Simulation summary

With r²SCAN, we obtain for a TaW(100) slab (#65) (6.4 Å thick film) an electronic DOS in a window of about ±0.2 eV centered on the Fermi energy of 1.356 states/eV per atom.

With GGA-PBEsol, we obtain for the (010) surface of Pt2GeSi (P21/m) (3.7 Å film) an electronic DOS in a window of about ±0.2 eV centered on the Fermi energy of 0.587 states/eV per atom.

Calculations on a Si2CGe(11-20) slab (#160) (6.9 Å thick film) with r²SCAN yield an electronic DOS in a window of about ±0.2 eV centered on the Fermi energy of 0.232 states/eV per atom.

Calculations on the (11-20) surface of TiWC (P3m1) (6.0 Å film) with GGA-PBEsol yield an electronic DOS in a window of about ±0.2 eV centered on the Fermi energy of 0.905 states/eV per atom.

With GGA-PBE, we obtain for a (001)-oriented slab of RuCoSi2 (roughly 9 Å in thickness, outermost Ru sites occupied by Pt) an electronic DOS in a window of about ±0.2 eV centered on the Fermi energy of 0.656 states/eV per atom.

Calculations on a rutile VO2(001) slab (#136) (7.0 Å thick film) with GGA-PBEsol yield an electronic DOS in a window of about ±0.2 eV centered on the Fermi energy of 0.473 states/eV per atom, a spin polarization near E_F of 81.04 % and a largest atomic spin magnetic moment of 0.913 μB.

Calculations on bcc W with rVV10 yield an electronic DOS in a window of about ±0.2 eV centered on the Fermi energy of 0.445 states/eV per atom and a Fermi velocity averaged over the Fermi surface of 8.159 10⁵ m/s.

With WC, we obtain for Ti2NbCN2 (#71) an electronic DOS in a window of about ±0.2 eV centered on the Fermi energy of 0.368 states/eV per atom.

Calculations on a Ni3Al4(001) slab (#12) (4.6 Å thick film) with WC yield an electronic DOS in a window of about ±0.2 eV centered on the Fermi energy of 0.644 states/eV per atom.

With GGA-PBE, we obtain for a (0001)-oriented slab of Co (around 14 Å in thickness) an electronic DOS in a window of about ±0.2 eV centered on the Fermi energy of 0.907 states/eV per atom, a spin polarization near E_F of -66.43 % and a largest atomic spin magnetic moment of 1.745 μB.

Calculations on the (100) surface of RhIrO4 (Cmmm) (9.6 Å film) with revPBE yield an electronic DOS in a window of about ±0.2 eV centered on the Fermi energy of 0.729 states/eV per atom.

With GGA-PBEsol, we obtain for a ThTl3(111) slab (#221) (11.0 Å thick film) (remark: doubtful) an electronic DOS in a window of about ±0.2 eV centered on the Fermi energy of 0.436 states/eV per atom.

With rVV10, we obtain for ThCo2Si2 (#139) an electronic DOS in a window of about ±0.2 eV centered on the Fermi energy of 0.711 states/eV per atom, a spin polarization near E_F of 34.80 % and a largest atomic spin magnetic moment of 0.477 μB.

Calculations on a FeMn(101) slab (#123) (11.9 Å thick film) with DFT-LDA (remark: doubtful) yield an electronic DOS in a window of about ±0.2 eV centered on the Fermi energy of 1.363 states/eV per atom.

With r²SCAN, we obtain for NbW (#67) an electronic DOS in a window of about ±0.2 eV centered on the Fermi energy of 0.642 states/eV per atom.

Calculations on Ta2NbSi6 (#21) with WC yield an electronic DOS in a window of about ±0.2 eV centered on the Fermi energy of 0.364 states/eV per atom.